DFT results

Within HSE06-D3(BJ)//r2SCAN+rVV10, the etch step (*O)SiF3 + COF2(g) → *OCOF + SiF4(g) (COF2 breaking the last Si-O back bond; once the site has reacted with 2 HF) on hydroxylated α-cristobalite SiO2(101) (4.9 OH/nm², single silanols) (periodic slab with a lateral area of 1.63 nm²) (remark: r2SCAN+rVV10 missed its lab check on barriers) is found to have an activation energy from the adsorbed state of 2.63 eV, a ΔE_TS vs. isolated reactants of 2.31 eV, a backward barrier from the surface-bound products of 2.73 eV and an overall activation energy (maximum energy rise from any state to any later state, desorption included) of 2.63 eV.
Within HSE06-D3(BJ)//r2SCAN+rVV10 with a CCSD(T) cluster correction, the reaction AsH3(g) → AsH2* + H* (dissociative adsorption) at the two atoms of one dimer (bare Si and bare Si) on 2×1-reconstructed Si(001), otherwise H-terminated (2.36 nm² slab cell) (remark: r2SCAN+rVV10 missed its lab check on barriers) is found to have an activation energy from the adsorbed state of 0.64 eV, an energy of the transition state above the separated reactants of -0.17 eV and an energy barrier of the reverse step of 2.47 eV.